Simulation summary

Rb5Ba3WSb3O16 (space group P1); r2SCAN; density: 4.96 g/cm³; energy above competing phases: 25 meV/atom; cohesive energy: 4.69 eV/atom
Mn3H13P7O17 (space group P1, triclinic); r2SCAN+U+rVV10; density: 2.33 g/cm³; energy above competing phases: 33 meV/atom